First-principles data

Calculations on a substitutional niobium impurity at the copper site in copper dialuminide (CuAl₂) [I4/mcm, no. 140] with RPBE (remark: not checked against measurements) yield a ΔE_f relative to the most stable Nb site (Cu-rich limit set by E_f = 0 for a native defect) of 1.77 eV, a ΔE_f relative to the most stable Nb site (Al-rich limit set by E_f = 0 for a native defect) of 0.64 eV and a relative formation energy of Nb (most stable site = 0) at chemical potentials midway between the two limits of 1.21 eV.